DFT results

Hf3 La1 N4 (space group R-3m)
functional: r2SCAN
shear modulus: 154.8 GPa
Young's modulus (Y): 377 GPa